tetragonal BaZnIn₃ (No. 119) | optB86b-vdW | density of states within about 0.2 eV of the Fermi level: 0.363 states/eV per atom
W6GeSi (Pm-3) | HSE06 | calculated band gap: 0.0 eV